## Cd9Pd4Y11(230) surface in Cmmm
DFT (r2SCAN) results
electron work function: 3.60 eV

## Ru3Si2Y(11-21) surface in P6/mmm
DFT (r2SCAN) results
electron work function: 4.52 eV

## Al7Cu2Y3(02-21) surface in R-3m
DFT (r2SCAN) results
remark: on (02−21), next to Al and Y
r2SCAN final-state (FS) energy of H2 split into neighbouring adsorbates: -1.25 eV

## Ag2Au4Sr(101) surface in I4/mmm
DFT (r2SCAN) results
E_surf: 0.90 J/m²

## CoMn3Si4 in R3, F_i
DFT (r2SCAN) results
ΔV_rel(F_i): 17.1 Å^3
net cell magnetic moment change ΔM for one added F atom: 0.63 Bohr magnetons

## HgSeTe2Zn2 in Cmc2_1
an optimally tuned hybrid (PBE-based, with a spin-orbit correction) results
offset of the lowest direct gap above the band gap, calculated with the optimally tuned hybrid: 0.00 eV

## CaHfRh4Si4 in P4/mmm
DFT (r2SCAN) results
theoretical density: 7.83 g/cm3
E_hull (compound itself excluded from the hull): 25 meV/atom
cohesive energy (E_coh): 5.89 eV/atom
DOS at the Fermi level: 0.21 per eV per atom

## orthorhombic BeN2Si
SCAN results
magnetic moment: 0.00 μ_B/atom

## InSe2Ta in P-6m2
r2SCAN+rVV10 results
V/N: 22.2 Å^3/atom

## Ca8O48SeTe7Ti8 in P312
r2SCANh results
heat of formation: -2.42 eV/atom

## antiperovskite BiCa3N
r2SCAN+rVV10 results
K0: 61 GPa

## CoLi5Mn2Ni2O10 in P1
r2SCAN+U+rVV10 results
K0: 141 GPa